DFT results

With BEEF-vdW, we obtain for CoGa8Hf2 [P4/mmm] a magnetization M of 0.00 μ_B/atom.

With DFT (r2SCAN), we obtain for Pt3GaTe2 [P63/mmc] a magnetization M of 0.00 μ_B/atom.

Calculations on YFe2B2 [I4/mmm] with DFT (r2SCAN) (remark: the magnetic order is undecided) yield a magnetization M of 0.59 μ_B/atom.

With DFT (r2SCAN), we obtain for Ac2RuPtGe2 [Imm2] a magnetization M of 0.00 μ_B/atom.

With DFT (r2SCAN), we obtain for CsCl-type LiPb a magnetization M of 0.00 μ_B/atom.

Calculations on PRuSc [P-62m] with DFT (r2SCAN) yield a magnetization M of 0.00 μ_B/atom.

Calculations on LaPt2Sn [P63/mmc] with DFT (r2SCAN) yield a magnetization M of 0.00 μ_B/atom.

With DFT (r2SCAN), we obtain for RhTe [R-3m] a magnetization M of 0.00 μ_B/atom.

Calculations on B2 LaMg [Pm-3m] with DFT (PBE) yield a magnetization M of 0.00 μ_B/atom.

With DFT (r2SCAN), we obtain for alpha-Li3N a magnetization M of 0.00 μ_B/atom.

With DFT (r2SCAN), we obtain for AlAs2LiO7 [C2] a magnetization M of 0.00 μ_B/atom.

Calculations on Cl2Cs2I2Sn [Fmm2] with r²SCAN+rVV10 yield a magnetization M of 0.00 μ_B/atom.